Calculated properties

- (10-10)-oriented B8 AlP surface, film 9.3 angstroms in thickness: HSE06 hybrid DFT density of states within about 0.2 eV of the Fermi level 0.097 states/eV per atom